Simulation summary

According to PET-OMAD-S (machine-learned potential), GaAgS2 (Amm2) has a relative energy vs. I-42d ordering of 134.3 meV/atom. According to PET-OMAD-S (machine-learned potential), CdGeAs2 (Pmm2) has a relative energy vs. I-42d ordering of 52.41 meV/atom.